Simulation summary

When Tc₂CuIn₈ (P4/mmm, #123) is calculated with GGA-PBEsol, the formation enthalpy is 0.02 eV atom⁻¹. When TiSb2O5 (C2/c) is calculated with r²SCAN+rVV10, the formation enthalpy is -2.11 eV atom⁻¹. When Ca₂Ta₂O₇ (P2₁, #4) is calculated with r2SCAN meta-GGA, the formation enthalpy is -3.33 eV atom⁻¹. When AgAuGaAlTe₄ (I-4, #82) is calculated with HSE06 hybrid DFT, the formation enthalpy is -0.41 eV atom⁻¹.